amorphous In-Ga-Zn oxide (In:Ga:Zn = 1:2:1), O atom (bonded to 2 In and 2 Ga; 3.50 Å from the defect) at an O vacancy holding two H (charge 0; as two H on metals; the missing O was bonded to 2 In, 1 Ga and 1 Zn; nearest metals Zn at 2.1 Å, In at 2.2 Å, Ga at 2.3 Å, In at 2.4 Å and In at 3.3 Å) by r2SCAN (remark: such values missed their lab check; a learned potential made the glass) → C_Q(¹⁷O) 2.14 MHz, asymmetry ηQ of the quadrupole coupling tensor 0.72
uncovered (111) face of aluminum, band of the symmetric C-H stretch of CH3 bonded to N (2 modes per cell) at the reacting site before the step SiMe3* → SiMe2* + Me* (earlier: SiMe3(NMe2) dissociates at its bond to NMe2), cell covering 1.1 square nanometres by rev-vdW-DF2 (remark: not checked against measurements) → integrated IR absorption intensity per cell, polarised along the surface normal 10 km/mol
SrF2(111), reaction Sr(acnac)* + F* + Hacnac(g) → Sr(acnac)2* + HF(g) (acnac = 4-iminopent-2-en-2-olate) at a top Sr atom (originally bonded to 7 F), 1.29 nm² cell by HSE06-D3(BJ)//r2SCAN+rVV10 (remark: not checked against measurements) → reaction energy of ligand uptake 0.70 eV
alpha-quartz SiO₂, (Sn_Si–Mg_Si) defect complex, ground-state structure at each charge state q by r2SCAN (remark: not checked against measurements) → lowest eigenvalue of the elastic dipole tensor in charge state -2, with the Fermi level at the VBM (positive for lattice expansion) 0.9 eV, elastic dipole P_mid (intermediate eigenvalue, positive for outward expansion of the crystal), charge -2, EF = VBM 5.8 eV, elastic dipole tensor, max. principal value (q = -2, EF at VBM, > 0 for expansion) 11.5 eV
ZnO, (S_O–Ag_Zn) defect complex, charge 0, spin 1/2, about C3v symmetry, nucleus: S with 3 Zn at 2.27 Å and 1 Ag at 2.32 Å, part of the defect, 2.32 Å from the atom with the most spin by PBEsol on HSE06 geometries (remark: the isotropic part lacks core polarization) → isotropic ³³S hyperfine constant 39.9 MHz, anisotropic ³³S hyperfine parameter b (A∥ = a + 2b) 28.2 MHz
the first transition state in the aqueous cleavage of the Ge-Si bond of GeH(SiH3)2-SiH3 (a cluster model of SiGe) by water (helped by NH3), 3 further explicit waters, etchant at 1 mol/L, direct path with no adduct; at this point: Ge-O forms, Ge-Si breaks and H transfer by B3LYP-D4/C-PCM → interatomic distance r(Ge-Si) for the bond to the departing group 2.869 angstrom, unsigned wavenumber of the imaginary mode 54 cm⁻¹, d(Ge–O) of the forming bond 1.929 angstrom, angle between the forming bond and the leaving-group bond 81 deg
monoclinic Ga₂O₃, K_Ga, charge +1, spin 3/2, on the Ga site with 4 O at a mean 1.84 Å, about C1 symmetry, nucleus: K with 6 O at 2.22 to 3.22 Å, part of the defect, 2.22 Å from the atom with the most spin by r2SCAN on HSE06 geometries (remark: a lower, rearranged state exists; the sign means little, as η is near 1) → quadrupole coupling constant CQ of ³⁹K -4.12 MHz
C vacancy near the Al₂O₃/4H-SiC(0001) interface, 5.9 Å into the 4H-SiC from interface 2, the C face, (000-1), of 4H-SiC against Al2O3, at a site bonded to 4 Si, Fermi level at the VBM of 4H-SiC, against graphite by HISS (remark: one site in one model; not checked against measurements) → formation energy for a defect charge of +2 1.36 eV, formation energy for a defect charge of +1 3.28 eV, formation energy for a defect charge of 0 5.34 eV, formation energy for a defect charge of -1 8.61 eV, formation energy for a defect charge of -2 11.81 eV
HfSiO4 [I41/amd], interstitial Pt by r2SCAN with HSE06 band edges (remark: a lower state may be missing; a charge may not be stable) → ZPL position for electron capture by a center of charge +1 4.30 eV, relaxation energy for electron capture in charge state +1 1.60 eV, average vibrational quantum for electron capture by a centre of charge +1 62 meV, lower bound on the HR factor for electron capture at charge +1 25.8, classical barrier for nonradiative electron capture in the +1 charge state 1.14 eV, 300 K emission peak width (FWHM) for capture of a CBM electron by the +1 charge state 0.81 eV
substitutional defect W_Se in an unsupported 2H-MoSe₂ sheet one monolayer thick by HSE06 (remark: such values missed their lab check) → (2+/+) defect level above the top of the valence band -0.32 eV, (2+/+) defect level below the bottom of the conduction band 2.30 eV, ε(+2/+1) − E_vac -6.04 eV, (+/0) defect level above the top of the valence band 0.69 eV, (+/0) defect level below the bottom of the conduction band 1.29 eV, ε(+1/0) − E_vac -5.03 eV
H-covered 4H-SiC(0001) with bilayer steps, band of the C-H stretch of CH bonded to three Si (2 modes per cell) at the reacting site before the step H* + H* → H2(g) (at two neighbouring atoms of a step's edge (C-H and C-H); with very narrow terraces), 2.6 nm² cell by r2SCAN+rVV10 (remark: not checked against measurements) → integrated IR absorption intensity per cell, polarised along the surface normal 0.0 km/mol
amorphous Ga-Zn oxide (Ga:Zn = 1:5), Zn atom (neighbours O at 1.86, 1.91 and 2.02 Å; nearest metal Ga at 2.92 Å), defect-free, quenched sample 4 by HSE06 ΔSCF on r2SCAN geometries (remark: not checked against measurements; a learned potential made the glass) → Zn 2p chemical shift in binding energy, referenced to the average of all Zn sites in the defect-free film 0.63 eV
OsSi [Pm3̄m], free-standing (110) slab, 0.83 nm thick,, 4-layer slab at 300 K, current in the [001] direction by RPBE on rescaled r2SCAN geometries (remark: not checked against measurements) → conductance per unit width in the ballistic limit 8.12 G₀/nm, area-normalized ballistic conductance 0.749 ×10¹⁵ S/m², per-area ballistic conductance ratio (G/A)/(G/A)_bulk 1.64, ratio of electrical conductivity to that of the bulk for a common constant relaxation time 0.959
cluster of 3 In atoms on the bare TaC(100) surface, most stable flat-lying geometry by r2SCAN+rVV10 → shortest In-In internuclear distance in the cluster 3.16 angstrom, d_min to surface C 2.38 angstrom, cluster charge by Bader (QTAIM) partitioning 0.34 e, cluster net spin magnetic moment from Hirshfeld analysis 0.0 Bohr magnetons, binding energy of the cluster to the surface, relative to the free cluster in the same frozen geometry (positive if bound) 5.41 eV
wurtzite AlN [P63mc], Cd on Al's site, charge +1, spin 1, about C1 symmetry, nucleus: Al with 4 N at 1.88 to 1.89 Å, 3.81 Å from the atom with the most spin by r2SCAN on HSE06 geometries → ²⁷Al quadrupolar coupling constant -2.73 MHz, Voronoi spin population of the atom 0.003 electrons
gas-phase reaction In(OiPr) → InH + Me2CO by transition-state theory on ωB97M(2)//ωB97M-V (remark: not checked against measurements; the saddle lies below the separated products) → log10 k_uni (s⁻¹) in the high-pressure limit at 200 °C -1.0, log10 k_uni (s⁻¹) in the high-pressure limit at 300 °C 1.5
ordered Ga₀.₂₅Al₀.₇₅P [P4̄3m], Ni_Al, chemically ordered alloy by DD-RSH-CAM (remark: this method missed its lab check on levels) → ZPL position for electron capture by a center of charge 0 2.18 eV, relaxation energy for electron capture in charge state 0 0.17 eV, average vibrational quantum for electron capture by a centre of charge 0 40 meV, lower bound on the HR factor for electron capture at charge 0 4.2, classical barrier for nonradiative electron capture in the 0 charge state 5.90 eV, peak emission energy Eem for electron capture at charge 0 (if radiative) 2.01 eV
extra Sb atom in hydrogenated amorphous silicon carbide (SiC:H) with 42% H, electron chemical potential at midgap by PBEsol on r2SCAN geometries (remark: not checked against measurements; the glass is a bond-switching model) → stable charge state q 0.00 e
sinoite (Si₂N₂O), Mn_Si, spin-polarized, total moment 3 μB at charge state 0 and 4 μB at charge state -1 by DD-r2SCAN (remark: such values missed their lab check) → vertical photoluminescence energy for electron capture at charge 0 4.41 eV, vertical photoionization energy for electron emission from charge state -1 6.42 eV, Eem for hole capture at q = -1 (vertical, if radiative) 1.63 eV, optical ionization energy (vertical) for hole detrapping from charge 0 3.63 eV
fluorinated monoclinic HfO₂(001) with 7.6 × 10¹⁴ bridging F atoms/cm², O atom (bonded to H and O, and to Hf of the surface; donating an H bond to F, donating an H bond to O; one of 2 alike) of intact adsorbed H2O2, surface concentration Γ = 0.95 nm⁻² by r2SCAN on r2SCAN+rVV10 geometries (remark: one of several forms of this termination; the surface is metastable, as it has a lower form) → atoms-in-molecules (AIM) charge on O in the ground state -0.65 e, initial-state ΔBE(O 1s) range across like atoms (max − min) 0.13 eV
Al(C2H5)2I adsorbed on Al/Cu-terminated θ-CuAl2(101) by rev-vdW-DF2 (remark: a bond is so stretched that an adsorbate may be little more than its pieces) → minimum adsorbate–surface Al–Cu distance 2.42 angstrom, shortest Al_ads–Al_surf distance 3.11 angstrom, minimum adsorbate–surface I–Al distance 2.66 angstrom, minimum adsorbate–surface I–Cu distance 2.87 angstrom, intramolecular Al–C bond length of the adsorbed species 1.99 angstrom, r(C–C) within the adsorbate 1.54 angstrom
gas-phase proton-transfer reaction SnClF₃ + HF → SnF₄ + HCl by PW6B95-D3(BJ)//ωB97X-D3(BJ) → ΔHr(T = 298 K) 39.3 kJ mol⁻¹
bare Cu(110), ordered monolayer of the carboxylic acid C9H18O2 (R-COOH → RCOO* + ½ H2, R = octyl), 3.72 molecules per nm², 1 per cell by rev-vdW-DF2 (remark: this kind of calculation missed its lab check; such tilts were far too large) → tail-group tilt (from surface normal) 49 deg
amorphous In-Ga oxide (In:Ga = 1:2), Ga atom (bonded to 4 O at 1.81 to 1.88 Å), defect-free, quenched sample 6 by LAK on r2SCAN geometries (remark: such values missed their lab check; a learned potential made the glass) → ⁷¹Ga C_Q 25.1 MHz